hybrid DFT (HSE06) gives CO2 (C2) a calculated minimum direct band gap of 9.988 eV.